Calculated properties

amorphous indium zinc oxide with an atomic In:Zn ratio of 1:2, In atom (neighbours O at 2.08, 2.13, 2.14 and 2.19 Å; nearest metal Zn at 3.09 Å; 1.88 Å from the defect) at an O vacancy (charge +1; the missing O was bonded to 4 In; nearest metals In at 1.9 Å, In at 2.1 Å, In at 2.5 Å, Zn at 2.9 Å and In at 2.9 Å) / LAK on r²SCAN geometries (remark: not checked against measurements; a learned potential made the glass; it may ionize in a larger cell; the isotropic part lacks core polarization; this form is never the stable one in HSE06) / isotropic part of the ¹¹⁵In hyperfine tensor 876 MHz / principal ¹¹⁵In hyperfine coupling constant of least magnitude 840 MHz / principal value of A(¹¹⁵In) with the second-largest magnitude 847 MHz / A_max(¹¹⁵In) (hyperfine principal value of largest magnitude) 941 MHz
amorphous In-Ga-Zn oxide (In:Ga:Zn = 4:2:3), In atom (neighbours O at 2.11, 2.12, 2.19, 2.21, 2.25 and 2.44 Å; nearest metal Ga at 3.10 Å; 4.38 Å from the defect) at an O vacancy (charge +1; the missing O was bonded to 1 In, 1 Ga and 1 Zn; nearest metals Ga at 1.7 Å, In at 2.3 Å, Zn at 2.4 Å, In at 2.9 Å and Zn at 3.2 Å) / LAK on r²SCAN geometries (remark: not checked against measurements; a learned potential made the glass; it may ionize in a larger cell; the isotropic part lacks core polarization; this form is never the stable one in HSE06) / isotropic part of the ¹¹⁵In hyperfine tensor 42.8 MHz / principal ¹¹⁵In hyperfine coupling constant of least magnitude 42.0 MHz / principal value of A(¹¹⁵In) with the second-largest magnitude 42.1 MHz / A_max(¹¹⁵In) (hyperfine principal value of largest magnitude) 44.4 MHz
amorphous oxide with a metal composition of In:Ga:Zn = 4:1:1, In atom (neighbours O at 2.11, 2.14, 2.17, 2.26, 2.28 and 2.61 Å; nearest metal In at 3.22 Å; 4.19 Å from the defect) at an O vacancy (charge +1; the missing O was bonded to 4 In; nearest metals In at 2.2 Å, In at 2.2 Å, In at 2.3 Å, In at 2.7 Å and In at 3.8 Å) / HSE06 on r²SCAN geometries (remark: not checked against measurements; a learned potential made the glass; it may ionize in a larger cell; this method's Ga and In couplings were 30 to 70% too small in two measured radicals; the isotropic part lacks core polarization; this form is never the stable one in HSE06) / isotropic part of the ¹¹⁵In hyperfine tensor 204 MHz / principal ¹¹⁵In hyperfine coupling constant of least magnitude 202 MHz / principal value of A(¹¹⁵In) with the second-largest magnitude 202 MHz / A_max(¹¹⁵In) (hyperfine principal value of largest magnitude) 207 MHz
amorphous oxide with a metal composition of In:Ga:Zn = 2:1:1, In atom (neighbours O at 2.10, 2.18, 2.18, 2.20, 2.29 and 2.39 Å; nearest metal In at 3.20 Å; 5.14 Å from the defect) at an O vacancy (charge +1; the missing O was bonded to 3 In and 1 Zn; nearest metals In at 1.9 Å, Zn at 2.2 Å, In at 2.3 Å, In at 2.4 Å and Ga at 3.3 Å) / LAK on r²SCAN geometries (remark: not checked against measurements; a learned potential made the glass; the isotropic part lacks core polarization; this form is never the stable one in HSE06) / isotropic part of the ¹¹⁵In hyperfine tensor 44.0 MHz / principal ¹¹⁵In hyperfine coupling constant of least magnitude 43.4 MHz / principal value of A(¹¹⁵In) with the second-largest magnitude 43.5 MHz / A_max(¹¹⁵In) (hyperfine principal value of largest magnitude) 45.1 MHz